Simulation summary

| compound | case | functional | remark | activation enthalpy at 298 K (from separated reactants, singlet path) [kJ/mol] |
|---|---|---|---|---|
| gas-phase formation of Zn(HCOO)(CH3) and CH4 from Zn(CH3)2 and HCOOH by protonolysis | - | CCSD(T)//ωB97X-D3(BJ) | the same calculation in ωB97M-V missed its lab check on activation energies; its basis overbinds saddles with such heavy atoms, so the barrier is probably too low | 2.8 |
| gas-phase reaction Hf(CH3)2Cp2 + cyclo[NHSiH2NHSiH2] → Hf(cyclo[NSiH2NHSiH2])(CH3)Cp2 + CH4 | second reactant: a molecular model of a silazane ring of two Si; surface modeled: silicon nitride | PW6B95-D3(BJ)//ωB97X-D3(BJ) | not checked against measurements; a structure keeps a stray imaginary mode | 36.0 |